Simulation summary

single gas-phase pair of neutral N and O atoms, lowest electronic state found, positive when O carries the partial positive charge
functional: scalar-relativistic r²SCAN
electric dipole moment at an internuclear distance of 0.25 Å: -0.42 D
electric dipole moment at an internuclear distance of 0.3 Å: -0.43 D
electric dipole moment at an internuclear distance of 0.35 Å: -1.01 D
electric dipole moment at an internuclear distance of 0.4 Å: -1.25 D
electric dipole moment at an internuclear distance of 0.45 Å: -1.50 D
electric dipole moment at an internuclear distance of 0.5 Å: -1.68 D

gaseous [LiI]2, name: lithium iodide dimer
functional: ωB97M-V without VV10//ωB97X-D3(BJ)
total dipole moment: 0.01 D

single gas-phase pair of neutral Sc and Nb atoms, lowest electronic state found, positive when Nb carries the partial positive charge
functional: scalar-relativistic r²SCAN
electric dipole moment at an internuclear distance of 0.25 Å: 2.27 D
electric dipole moment at an internuclear distance of 0.3 Å: 1.68 D
electric dipole moment at an internuclear distance of 0.35 Å: -0.48 D
electric dipole moment at an internuclear distance of 0.4 Å: -1.43 D
electric dipole moment at an internuclear distance of 0.45 Å: -1.77 D
electric dipole moment at an internuclear distance of 0.5 Å: 1.51 D

an isolated pair of neutral Li and Hg atoms, lowest electronic state found, positive if the Hg end is positive
functional: scalar-relativistic r²SCAN
electric dipole moment at an internuclear distance of 0.9 Å: -4.04 D
electric dipole moment at an internuclear distance of 1 Å: -3.73 D
electric dipole moment at an internuclear distance of 1.1 Å: -3.29 D
electric dipole moment at an internuclear distance of 1.2 Å: -2.99 D
electric dipole moment at an internuclear distance of 1.3 Å: -2.81 D
electric dipole moment at an internuclear distance of 1.4 Å: -2.72 D